Crystal	Space group	System	Method	Remark	Free-carrier plasma energy in the ab plane [eV]
TiPtRhZn	I-4m2	on the lattice of TiPtNiZn	r²SCAN	doubtful	4.048